{"formula": "Al2CrS4", "sg": "No. 227", "xc": "r2SCAN", "heat of formation [eV/atom]": -1.08}
{"formula": "PbYSbI2", "sg": "No. 156", "xc": "r2SCAN+rVV10", "heat of formation [eV/atom]": -1.00}
{"formula": "NaBa2CuH6", "sg": "Fm-3m", "xc": "r2SCAN", "heat of formation [eV/atom]": -0.42}
{"formula": "AlAtBr6", "sg": "P21", "xc": "r2SCAN+rVV10", "heat of formation [eV/atom]": -0.71}